First-principles data

| Compound | Space group | System | Functional | Result |
|---|---|---|---|---|
| Ga3Al3P4Sb2 | Pmm2 | - | r2SCAN | lowest optical-branch frequency at the BZ center (negative for an imaginary mode) 55.57 cm-1; directionally averaged lattice thermal conductivity κL at 300 K 23.23 W/m·K; mean phonon thermal conductivity κph at 300 K, excluding phonon-isotope scattering 23.70 W/m·K |
| Hg2Cd5S6Se | Imm2, No. 44 | uniaxially strained by -1% along [100] | HSE06 | lowest optical-branch frequency at the BZ center (negative for an imaginary mode) 23.40 cm-1 |